We ran r2SCAN + T-matrix and Boltzmann transport on a vacancy on Si's site in 3C-SiC [F-43m] (charge +2, no free-carrier scattering) (remark: this method missed its lab check on dopants that give free carriers; the defect's scattering is probably a little low; may not be converged in the phonon mesh; the change in the bonds probably reaches beyond the atoms calculated; rough, as its electronic state depends on the k-points; a lower structure may have been missed; this charge state may not be the stable one) and found that its concentration of defects at which the phonon thermal conductivity at room temperature falls by 10% is 3.2e+18 cm⁻³ and its concentration of defects at which the phonon thermal conductivity at room temperature falls by 50% is 4.6e+19 cm⁻³.
When As on Mg's site in MgO [Fm-3m] (charge +1, no free-carrier scattering) is calculated with r2SCAN + T-matrix and Boltzmann transport (remark: this method missed its lab check on dopants that give free carriers; the defect's scattering is probably a little low), the concentration of defects at which the phonon thermal conductivity at room temperature falls by 10% is 4.1e+19 cm⁻³ and the concentration of defects at which the phonon thermal conductivity at room temperature falls by 50% is 5.9e+20 cm⁻³.